Calculated properties

Within r²SCAN, AcBr2I (space group Cmcm) (+3% uniaxial strain along [010]) is found to have a strain energy per atom of 1.270 meV per atom and an axial stress under uniaxial loading (tensile positive) of 0.315 GPa.